Calculated properties

a-Si$_{3}$N$_{4}$ with 4.3 NH$_{2}$/nm² and 4.3 NH/nm², reaction [C2H2N3]* + Ru(tmm)(CO)3 → [C2H2N3]Ru(tmm)(CO)2* + CO (Ru(tmm)(CO)3 = tricarbonyl(trimethylenemethane)ruthenium) at a full inhibitor layer of 1,2,4-triazole (bound by triazole + NH2* → C2H2N3* + NH3; 3.4 per nm²), less one molecule per cell,, surface cell area 1.16 nm²
functional: optB88-vdW//r2SCAN+rVV10
remark: not checked against measurements; from a constrained structure, not a true saddle; its edge-sharing tetrahedra may be unusually reactive; one patch of a glass that a learned potential made; the slab has a lower form
energy of the transition state with respect to the separated reactants: 0.11 eV
E$_{a}$ from the adsorbed state: 1.07 eV

Ru–CH$_{2}$C(CH)CH$_{2}$ bond cleavage in adsorbed Ru(CH$_{2}$C(CH)CH$_{2}$) on Ru(10$\bar{1}$5), with both fragments staying adsorbed
functional: harmonic transition-state theory on r2SCAN+rVV10//rev-vdW-DF2
remark: the same calculation in rev-vdW-DF2 missed its lab check on barriers; the barrier may be too low, as DFT didn't follow the whole path
log10 k$_{f}$(200 °C) in s⁻¹: 7.2
log10 k$_{f}$(300 °C) in s⁻¹: 8.2
log10 k$_{f}$(400 °C) in s⁻¹: 8.9
log10 of the reverse rate constant in s⁻¹ at 300 °C, per site at unit coverages: 5.7

hcp Ru(0001) / I4/mmm Pt2Si(112) junction, listed bottom to top, 15:4 surface-cell match, strain ≤ 1.9%, close-packed rows parallel
functional: r2SCAN
remark: an idealized interface
lower ruthenium net Bader charge per unit area: 0.8 e/nm²
Q$_{Bader}$/A of the upper Pt$_{2}$Si: -0.8 e/nm²

reaction intermediate of ZnCl$_{2}$ + BH$_{3}$ → ZnHCl + BH$_{2}$Cl (ligand exchange, gas phase), singlet state, after bond formation but before bond cleavage
functional: PBE0-D3(BJ)//ωB97X-D3(BJ)
remark: not checked against measurements
H(298 K) − ΣH(free reactants, 298 K): -72.3 kJ/mol

amorphous In-Ga-Zn oxide (In:Ga:Zn = 1:1:2), Zn atom (bonded to 4 O; 2.41 Å from the defect) at interstitial H (charge -1; as a hydroxyl; nearest metals Zn at 2.3 Å, Zn at 2.4 Å, In at 2.5 Å, Ga at 2.6 Å and Ga at 2.8 Å)
functional: r2SCAN
remark: not checked against measurements; a learned potential made the glass; it may ionize in a larger cell; metals trap two of the electrons, and in HSE06 such forms are almost never as stable as charge +1; without the cell's charged background, about 0.2 eV higher per unit of positive charge; with the core hole its sign may differ
Zn 1s BE shift (initial state only) vs. mean Zn BE of the defect-free film: 0.50 eV
initial-state chemical shift of the Zn 1s XPS binding energy from the same atom's defect-free value: 0.39 eV

a-HfO$_{2}$ slab with 6.7 surface OH per nm², reaction Hacac → acac* + H* (by O-H scission; Hacac = acetylacetone (enol)), 1.19 nm² supercell, gas pressure 10 Pa
functional: transition-state theory on HSE06-D3(BJ)//r2SCAN+rVV10
remark: r2SCAN+rVV10 missed its lab check on sticking probabilities; one patch of a glass that a learned potential made; the product can fall back, so it assumes a further step that takes 1 s; with estimated vibrations
log10 of the net turnover frequency in s⁻¹ at 150 °C, neglecting competing reactions: -1.0
log10 of the net turnover frequency in s⁻¹ at 250 °C, neglecting competing reactions: -1.7
log10 of the net turnover frequency in s⁻¹ at 350 °C, neglecting competing reactions: -3.7
log10 of the net turnover frequency in s⁻¹ at 450 °C, neglecting competing reactions: -5.1

GaN, layered hexagonal, buckling suppressed by constraint, Sc dopant on 41.7% of cation sites, wz (0001) in-plane lattice, ε$_{∥}$ = +3%, 1 SQS, Ga$_{28}$Sc$_{20}$N$_{48}$
functional: PBEsol
remark: not checked against measurements
lattice constant a: 3.431 Å
lattice constant c: 4.588 Å

the gas-phase abstraction Pt(MeCp)(CH3)3 + NH2 → Pt(MeCp)(CH2)(CH3)2 + NH3
functional: r2SCAN-D4//ωB97X-D3(BJ)
remark: the same calculation in ωB97M-V missed its lab check on transition metals' reaction enthalpies
enthalpy of reaction at 298 K: -35.4 kJ/mol

Mg-doped wurtzite ZnO with Mg on 16.7% of cation sites, (0001) epitaxial film, biaxial strain of +2%, alloy modelled by one Zn$_{40}$Mg$_{8}$O$_{48}$ SQS, spatially uniform P reversal passing through hexagonal BN-like layers
functional: r2SCAN+rVV10
average volume per cation in the transition-state structure: 21.74 Å3
c/a at the transition state: 1.402
theoretical band-gap energy (at the transition state): 1.92 eV

nickel monoaluminide (NiAl) [No. 221], [011]-oriented step edge on the aluminum-terminated (100) face, unreconstructed, one layer high, from the vicinal (2 -1 1) surface with terraces 4.0 Å wide, third lowest-energy edge termination in PBEsol at midway chemical potentials, whose least coordinated atom is Al with 4 neighbours, with 1 more Al atom per period than the crystal and its terraces would have, for the Al atom with 8 neighbours within 2.98 Å
functional: PBEsol
z − z$_{bulk}$ (z along the outward normal of the vicinal surface): -0.01 Å
mean bond strain with respect to the bulk crystal: -0.9 %

Se-site Co in free-standing 2H-WSe$_{2}$ single layer
functional: r2SCAN+rVV10
remark: not checked against measurements
formation energy when neutral (from hcp Co and solid Se): 3.97 eV

4H-carborundum, O interstitial, net spin moment: 1 μB for charge +1, 0 μB for charge 0, metastable defect configuration for charge 0
functional: HISS
remark: this method missed its lab check
donor level (+1/0) above E$_{v}$: 0.92 eV
donor level (+1/0) below E$_{c}$: 2.76 eV

Mo at the Rh(111)/α-Al$_{2}$O$_{3}$(0001) coincidence interface with Al-terminated α-Al$_{2}$O$_{3}$, solute coverage 1 atom per 0.75 nm², 3:1 coincidence cell, 30° rotation, Al$_{2}$O$_{3}$ strained -2.2% and -2.2%
functional: RPBE
remark: the same calculation in r2SCAN missed its lab check; an idealized interface, with no sites tried inside the Al2O3; the cell's two interfaces act on each other across the thin layer
solute-induced change in the work of separation per solute atom in the Rice-Wang model, solute on the Rh side after fracture (negative = embrittling): -0.05 eV

Sn(NMe2)4 adsorbed on bare β-Ga2O3(010), not dissociated, surface concentration 0.73E14 cm-2
functional: HSE06-D3//r2SCAN+rVV10
remark: not checked against measurements; partly dissociated, with a bond stretched by over 18%; the surface is metastable, as it has a lower form
adsorption energy, negative when adsorption is favourable: -4.67 eV

single Na atom on suspended graphene with a hexavacancy (one C6 ring missing) whose 6 rim atoms are each saturated with one F
functional: RPBE on r2SCAN+rVV10 geometries
remark: the same calculation in r2SCAN+rVV10 missed its lab check
E$_{b}$ at the lowest-energy site, relative to the free atom (positive = bound): 1.04 eV
transition-state energy for penetration relative to the free atom: -0.66 eV
relative energy of the deepest site (zero: adatom on pristine sheet): -0.60 eV
energy change from an adatom on the pristine sheet to the transition state for crossing the sheet: -0.22 eV

nitrogen interstitial in the subsurface region of Ir(100), areal nitrogen concentration 1.7 nm⁻², lowest-energy configuration with the atom in the first 2.15 Å below the surface
functional: BEEF-vdW on rescaled rev-vdW-DF2 geometries
remark: the same calculation in rev-vdW-DF2 missed its lab check on pure metals; the real surface reconstructs, unlike this one
reaction energy ΔE for NH$_{3}$(g) → absorbed N + 3/2 H$_{2}$(g) (ΔE < 0 exothermic): 2.99 eV
energy with respect to surface-adsorbed N: 2.11 eV